Simulation summary

When Si on V's site in AgVO3·H2O (Pnma) (in the growth that favours it most) is calculated with r²SCAN+rVV10 with HSE06 band edges (remark: further charges may be stable), the defect formation enthalpy with the Fermi energy at midgap is 1.67 eV.

When Mg2InNbO6 (R3, rhombohedral) is calculated with r2SCAN, the m*_pol (electron) is 2.9 m_e and the h⁺ polaron eff. mass is 6.3 m_e.

When Li2CeBiS4 (P2/m, monoclinic) is calculated with HSE06, the theoretical energy band gap is 2.44 eV.

When the 193Ir Mössbauer spectrum of Mg3Ir2CuIn3 (P-62m) is calculated with r2SCAN, the Ir quadrupole splitting is 0.12 mm/s, the EFG Vzz (Ir) is 0.78 ×10²¹ V/m² and the (Vxx − Vyy)/Vzz at the Ir site is 0.00.

We ran r2SCAN on W2Rh5Pt5 (C2/m, monoclinic) and found that its (Vxx − Vyy)/Vzz at the W site is 0.12.

When V on In's site in wolframite-type InVO4 (P2/c) (in the growth that favours it most) is calculated with r²SCAN with HSE06 band edges (remark: further charges may be stable), the defect formation enthalpy with the Fermi energy at midgap is -1.19 eV.

When a Ge/Si0.53125Ge0.34375Sn0.125 heterostructure, (001) orientation, at the in-plane lattice constant of Ge is calculated with HSE06+SOC, the Ec(Si0.53125Ge0.34375Sn0.125) - Ec(Ge) is -0.125 eV and the theoretical band gap Eg of Si0.53125Ge0.34375Sn0.125 is 0.850 eV.

When Sr2PtZn (P21/m, monoclinic) is calculated with r2SCAN, the EFG Vzz (Pt) is 12.1 ×10²¹ V/m² and the (Vxx − Vyy)/Vzz at the Pt site is 0.81.

When Na3Ce3SnS8 (R-3m, rhombohedral) is calculated with r²SCAN+rVV10, the mean atoms-in-molecules (AIM) basin volume for Na is 9.3 Å3, the mean atoms-in-molecules (AIM) basin volume for Ce is 20.2 Å3, the mean atoms-in-molecules (AIM) basin volume for Sn is 15.9 Å3 and the mean atoms-in-molecules (AIM) basin volume for S is 33.6 Å3.

We ran r²SCAN+rVV10 on BaAuBi (P63/mmc, hexagonal) and found that its size of the Au NMR quadrupolar coupling CQ is 436 MHz and its highest ν_NQR(Au) is 218 MHz.

When FeNi3 (R-3m, rhombohedral) is calculated with r²SCAN+SOC, the local orbital moment on Fe for spin quantisation along the c axis is 0.056 Bohr magnetons and the orbital moment of Fe for a-axis magnetisation is 0.049 Bohr magnetons.

We ran r²SCAN+rVV10 on Pbcn Mo2C(010) on R-3c Ga2O3(10-11) and found that its minimum interfacial distance is 2.05 Å and its interface dipole potential is -1.13 eV.

When holes in Ca3CoScO6 (R-3c, rhombohedral) is calculated with HSE06+SOC, the S (300 K, doping 1e+18 cm⁻³) is 633 μV K⁻¹, the S (300 K, doping 1e+19 cm⁻³) is 435 μV K⁻¹, the S (300 K, doping 1e+20 cm⁻³) is 244 μV K⁻¹ and the S (300 K, doping 1e+21 cm⁻³) is 94 μV K⁻¹.

We ran HSE06+SOC on electrons in ScGeSe3 (Cmc21, orthorhombic) and found that its S (300 K, doping 1e+21 cm⁻³) is 1 μV K⁻¹.

We ran r²SCAN+rVV10 on YAuSnSeS2 (Cmcm, orthorhombic) and found that its EFG Vzz (Au) is -42.1 ×10²¹ V/m², its (Vxx − Vyy)/Vzz at the Au site is 0.10, its size of the Au NMR quadrupolar coupling CQ is 557 MHz and its highest ν_NQR(Au) is 279 MHz.

We ran r2SCAN on the As-P pair (As_C–P_C) in diamond (C) (remark: As_C–P_C(-1) is lower with its parts further apart; As_C–P_C(-2) is lower with its parts further apart; at or just beyond a band edge in HSE06) and found that its (-/2-) charge transition level above the VBM is 4.79 eV.